First-principles data

compound, case, method, remark, result
bare monoclinic HfO2(-111), "ordered monolayer of the thiol C6H6S (R-SH → RS* + H*, R = phenyl, H* on a surface anion), 2.29 molecules per nm², 1 per cell", r2SCAN+rVV10 on rev-vdW-DF2 geometries, this kind of calculation missed its lab check; such changes were mostly too negative, WF shift vs. uncoated substrate (flat-band vacuum-level step) -0.71 eV
bare (0001)-oriented α-Al2O3 substrate, "ordered monolayer of the phosphonic acid C18H39O3P (R-PO(OH)2 → RPO3H* + H*, R = octadecyl, H* on a surface anion), 5.11 × 10¹⁴ molecules/cm², 1 per cell", BEEF-vdW on rev-vdW-DF2 geometries, "this kind of calculation missed its lab check; such changes were mostly too negative; protons moved, so the layer isn't quite the equation's product; includes a rearrangement of the surface", WF shift vs. uncoated substrate (flat-band vacuum-level step) -0.03 eV
Cu(111) (clean surface), "ordered monolayer of the alkyne C10H18 (R-C≡CH → RCC* + ½ H2, R = octyl), 3.64 × 10¹⁴ molecules/cm², 1 per cell", BEEF-vdW on rev-vdW-DF2 geometries, this kind of calculation missed its lab check; such changes were mostly too negative, ΔΦ -1.63 eV
W(110) (clean surface), "ordered monolayer of the thiol C8H18S (R-SH → RS* + ½ H2, R = octyl), 3.54 × 10¹⁴ molecules/cm², 1 per cell", rev-vdW-DF2, this kind of calculation missed its lab check; such changes were mostly too negative, ΔΦ -2.13 eV
Mo(110) (clean surface), "ordered monolayer of the amine C12H27N (R-NH2 → RNH2*, R = dodecyl), 4.77 × 10¹⁴ molecules/cm², 1 per cell", r2SCAN+rVV10 on rev-vdW-DF2 geometries, this kind of calculation missed its lab check; such changes were mostly too negative, ΔΦ -2.85 eV